Q: What does r2SCAN meta-GGA give for Al diffusion in bulk Mo (remark: this method missed its lab check)?
A: The energy of substitutional Al above the most favourable Al configuration there is 0.00 eV and the energy of the Al_Mo–v_Mo pair above the most favourable Al configuration there is 2.97 eV.